We ran PBEsol ΔSCF on r2SCAN+rVV10 geometries on a C atom (bonded to 2 H, C and Al, and to Hf of the surface) of intact adsorbed AlEt3 on amorphous HfO2 with 6.7 F atoms/nm² (coverage 0.84 per nm²) (remark: not checked against measurements; one small patch, and a learned potential made the glass; the surface is metastable, as it has a lower form) and found that its core-level C 1s binding-energy shift (relative to C bonded to 2 H, C and Al in gaseous AlEt3) is -0.22 eV.

When a C atom (in C6H6N; bonded to H and 2 C; one of 5 alike) of the adsorbed product of the step OH* + aniline → NHPh* + H2O on am-SiO2 with a surface OH concentration of 4.1 per nm² (coverage 0.69 per nm²) is calculated with PBEsol ΔSCF on r2SCAN+rVV10 geometries (remark: not checked against measurements; one small patch, and a learned potential made the glass; the surface is metastable, as it has a lower form; the product may have lower forms), the core-level C 1s binding-energy shift (relative to C bonded to H and 2 C in gaseous aniline, C-C 1.39 to 1.40 Å) is 0.02 eV.